Simulation summary

compound  space group  system  theory  result
cubic ZnS  F$\bar{4}$3m  S-site As at the (111) ISF, q = -1  r2SCAN meta-GGA  Q$_{Bader}$(As), site nearest the fault plane -0.85 e; nearest-neighbor distance of As on the site nearest the fault plane 2.337 angstrom; Q$_{Bader}$(As), far from the fault -0.84 e; distance between As and its closest neighboring atom, far from the fault 2.333 angstrom
CuAu-I ordered InGaAs2  P-4m2  Te on As's site, In and Ga in alternate (001) planes (the real alloy is mostly random), charge +1, atom: As with 2 Ga at 2.48 Å and 2 In at 2.61 to 2.64 Å, 4.2 Å from the defect  r2SCAN meta-GGA  ground-state q$_{Bader}$(As) -0.69 e; Δq$_{Bader}$(As) relative to the pristine bulk 0.00 e
ZB GaAs  -  Te–As complex (Te$_{\mathrm{As}}$–As$_{\mathrm{Ga}}$), charge +1, atom: As with 3 As at 2.46 Å and 3 Ga at 3.08 Å, part of the defect  r2SCAN meta-GGA  ground-state q$_{Bader}$(As) 0.08 e; Δq$_{Bader}$(As) relative to the pristine bulk 0.75 e